Computed values

crystal	space group	case	theory	electron work function [eV]
tetragonal intermetallic CaHf2Ir2 (100)	No. 139	6.6 Å thick	optB86b-vdW	3.96
cubic CrMnRuSb (chromium manganese ruthenium antimonide)	No. 216	(110) face, 6.5 Å thick	r2SCAN	4.23
trigonal intermetallic Mg4Pd2Ag3 (10-10)	No. 164	3.9 Å thick	AM05	3.25
tetragonal intermetallic V7Ru (100)	No. 139	8.4 Å thick	r²SCAN+SOC	4.77
monoclinic intermetallic Sr2CaZn9 (100)	No. 12	4.5 Å thick	r²SCAN+SOC	2.94
orthorhombic intermetallic CaAu2Zn5 (100)	No. 71	9.5 Å thick	HISS	3.79
tetragonal intermetallic Ag8Sn (001)	No. 139	6.1 Å thick	HISS	4.09
AgSnBi	I4mm	(100) surface, 8.4 Å film	LDA	4.48
intermetallic NbAu4	-	(0001)-oriented slab, thickness ≈ 12 Å, indexed as {111} in the underlying cubic cell, Hg substituted for the outermost Au	HSE06	4.28
trigonal intermetallic Ni2AuCuSn4 (10-10)	No. 164	3.5 Å thick	HSE06	4.43
hexagonal scandium monosulphide (10-10)	No. 194	6.1 Å thick	r2SCAN	3.62
Y6In2C	Fm-3m	(111) surface, 22.4 Å film	HSE06	3.66
ScSbSe	-	(110)-oriented slab, about 11 Å thick, orientation given in the ordered crystal's axes, with indium in place of the outermost scandium	LDA	4.04
monoclinic Ti3Se4 (titanium selenide)	No. 12	(110) face, 16.6 Å thick	HSE06	4.58
PtNi3Cu2Al4	P3m1	(11-20) surface, 4.0 Å film	r²SCAN+rVV10	4.69
tetragonal intermetallic Ta4W (100)	No. 87	7.3 Å thick	r2SCAN	4.04